Simulation summary

At the DFT (r2SCAN) level, CdSO3 in P21/m, monoclinic shows an average volume per atom of 12.5 A^3/atom.